Fe2Co (space group P-3m1), +3% biaxial strain in the (0001) plane, other dimensions held by EAM (force field) (remark: without LO-TO splitting) => ω_max(Γ) 290 cm⁻¹
Al2GaInN4 (space group C2/m, No. 12), at a pressure of 4 GPa by PBEsol (remark: without LO-TO splitting) => ω_max(Γ) 694 cm⁻¹
arsenopyrite-type iridium pernitride, (010) plane strained biaxially by +1.2% by HISS => theoretical band-gap energy 1.5 eV
Ag3BiS2Te2 (space group C2) by PBEsol => lowest ω_opt(Γ) (< 0 if imaginary) 30.25 cm⁻¹
AsScTe (space group P4/nmm, No. 129) by HSE06 => mean atomic volume 22 Å^3/atom
CdS2Zn (space group R3m, No. 160), shear strain of +4.5% between the [0001] and [11-20] directions by HSE06 => theoretical smallest direct gap 2.355 eV, energy difference ΔE with respect to the unstrained lattice 2.914 meV per atom, τ 0.916 GPa
Mg3O7Zn4 (space group R3m, No. 160) by rigid-ion Morse (force field) => compression modulus 138 GPa
Co2IrRuSc2 (space group C2/m, No. 12) by HSE06 => net magnetic moment μ 0.8 μ_B/atom
F8HfSn2 (space group C2/m, No. 12) by rVV10 => unit-cell edge length a 10.35 Å, unit cell dimension b 7.686 Å, c-axis lattice parameter 4.983 Å, calculated density 5.014 g/cm3, mean nearest-neighbour distance 2.095 Å, β angle of the conventional unit cell 108.3 deg
ScGaAl2N4 (space group Cm) by AM05 => directionally averaged hole effective mass (harmonic mean) 2.207 m₀
AlFeHfIr (space group F-43m, No. 216) by MACE-MPA-0 (machine-learned potential) => mean atomic volume 15 Å^3/atom
Mn2GaGe (space group I4mm) by r²SCAN => theoretical band-gap energy 0.0 eV
AuGaZr2 (space group Pmm2, No. 25) by HSE12s+SOC => theoretical band-gap energy 0.0 eV
F6K2MgZn (space group Fm-3m, No. 225) by B3LYP => theoretical band-gap energy 8.3 eV
H2Rb2SSe (space group Pm, No. 6) by WC (remark: doubtful: it includes the strain energy of another functional's geometry) => ΔH_f -0.7 eV/atom
wolframite-type gallium tantalate (space group P2/c, No. 13) by PBEsol+U => theoretical smallest direct gap 3.618 eV
Al3Ir2Rh (space group Cmmm, No. 65) by PBEsol (remark: without LO-TO splitting) => ω_max(Γ) 365 cm⁻¹
Mg4SrEr (space group I-4m2) by PBEsol => calculated density 3.450 g/cm3, mean nearest-neighbour distance 3.268 Å, mean nearest-neighbour (NN) distance of strontium for a coordination number of 16 3.683 Å, mean nearest-neighbour (NN) distance of erbium for a coordination number of 16 3.681 Å
GeSe2Zn (space group P3m1, No. 156) by rev-vdW-DF2 => compression modulus 49 GPa
C2Ge3Sn5 (space group Cm, No. 8) by HSE06 => theoretical band-gap energy 0.0 eV
CuEuFS (space group P4/nmm, No. 129) by PBEsol+SOC => largest on-site spin moment 6.579 μB, largest absolute orbital contribution to an atom's magnetic moment 0.120 μB
BeCu2PbSe4 (space group I-42m, No. 121), at the lattice parameters of BeCu2GeSe4 by HSE06 => theoretical band-gap energy 0.0 eV
AgAuPt2 (space group P2/m, No. 10), (001)-plane biaxial strain: +2%, cell clamped out of plane by WC => near-Fermi-level density of states (DOS, window half-width ≈ 0.2 eV) 0.557 states/eV per atom, ⟨v_F⟩ 5.603 10⁵ m/s
AcK2SbTe4 (space group P2/m, No. 10) by r2SCAN+SOC => mean atomic volume 39 Å^3/atom